Calculated properties

Rh thermal ALD process [RhCl(CO)2]2/B2H6 on Rh(100) (doses: 10 Pa for 2 s then 100 Pa for 10 s, with 5 s purges) was studied in a mean-field microkinetic model on rev-vdW-DF2 (worse than guessing on published processes) (remark: this model missed its lab check; the model has no sink for the precursor's carbon, so any that stays limits growth; saturation is unsure, as dense layers rebuild the surface; self-limited growth), where its net Rh growth per cycle (100 °C) equals 7.3 atoms/nm².